Calculated properties

4H-PbI2 (space group P63mc), interstitial H / r²SCAN+rVV10, against HSE06's band edges / ionisation energy of the defect's deepest level with respect to the closer band edge: 1.40 eV / EC − ED: 1.40 eV / Hi acceptor level above the VBM: 1.54 eV
orthorhombic ZnCs₂H₄ (space group Pnma), cesium-site barium (Ba_{Cs}) / r²SCAN, against HSE06's band edges / ionisation energy of the defect's deepest level with respect to the closer band edge: 0.89 eV / dopant donor level below the CBM: 0.89 eV
triclinic potassium orthogermanate (space group P1̄), oxygen-site nitrogen (N_{O}) / r²SCAN, against HSE06's band edges / ionisation energy of the defect's deepest level with respect to the closer band edge: 1.48 eV / EC − ED: 3.44 eV / EA − EV: 3.06 eV
fergusonite-type samarium tantalate, samarium-site calcium (Ca_{Sm}) / r²SCAN, against HSE06's band edges (remark: 4f levels left out) / ionisation energy of the defect's deepest level with respect to the closer band edge: 0.84 eV / acceptor charge transition level referenced to the VBM: 0.84 eV
orthorhombic Al₂Rb₂Si₃O₁₀ (space group Fdd2), oxygen-site fluorine (F_{O}) / r²SCAN, against HSE06's band edges / ionisation energy of the defect's deepest level with respect to the closer band edge: 1.44 eV / dopant donor level below the CBM: 1.44 eV / acceptor charge transition level referenced to the VBM: 5.07 eV
monoclinic ErKBr₄ (space group P2/c), hydrogen interstitial (Hᵢ) / r²SCAN, against HSE06's band edges (remark: 4f levels left out) / ionisation energy of the defect's deepest level with respect to the closer band edge: 2.69 eV / donor level of interstitial hydrogen below the conduction-band minimum: 2.88 eV / acceptor charge transition level referenced to the VBM: 2.69 eV
orthorhombic PtK₂S₂ (space group Immm), sulfur-site phosphorus (P_{S}) / r²SCAN, against HSE06's band edges / ionisation energy of the defect's deepest level with respect to the closer band edge: 0.83 eV / EA − EV: 1.55 eV
triclinic SnRb₄O₄ (space group P1̄), hydrogen interstitial (Hᵢ) / r²SCAN, against HSE06's band edges / ionisation energy of the defect's deepest level with respect to the closer band edge: 0.51 eV / donor level of interstitial hydrogen below the conduction-band minimum: 0.51 eV / acceptor charge transition level referenced to the VBM: 3.28 eV
ZnAl2S4 (space group Fd-3m), interstitial H / r²SCAN, against HSE06's band edges / ionisation energy of the defect's deepest level with respect to the closer band edge: 1.13 eV / EC − ED: 1.13 eV / Hi acceptor level above the VBM: 2.30 eV
Ca2BiI (space group C2/c), interstitial H / r²SCAN+rVV10, against HSE06's band edges / ionisation energy of the defect's deepest level with respect to the closer band edge: 0.58 eV / EC − ED: 0.98 eV / acceptor charge transition level referenced to the VBM: 0.58 eV
orthorhombic uranyl chloride (space group Pnma), oxygen-site fluorine (F_{O}) / r²SCAN, against HSE06's band edges / ionisation energy of the defect's deepest level with respect to the closer band edge: 1.33 eV / EC − ED: 2.10 eV / acceptor charge transition level referenced to the VBM: 3.26 eV
PbSnS3 (space group Pnma), interstitial H / r²SCAN+rVV10, against HSE06's band edges / ionisation energy of the defect's deepest level with respect to the closer band edge: 0.15 eV / EC − ED: 0.15 eV / Hi acceptor level above the VBM: 1.60 eV